Computed values

PbTiO3 in P4mm (+0.75% biaxial strain in the (001) plane) was studied in GW (G0W0 from PBEsol), where its theoretical direct gap E$_g$,dir equals 3.801 eV.
Within rev-vdW-DF2, NaSrSb in P$\bar{6}$2m is found to have a directional harmonic mean hole mass ⟨1/m$_h$*⟩⁻¹ of 0.242 m₀.
Within LDA, NbNi$_3$ in I4/mmm (with the lattice vectors of NbGa$_3$) is found to have a magnetic moment of 0.00 μB/atom.
Within mBJ, sodium indate in R$\bar{3}$m is found to have a theoretical direct gap E$_g$,dir of 4.334 eV. As measured, it has a band gap of 3.9 eV (powder).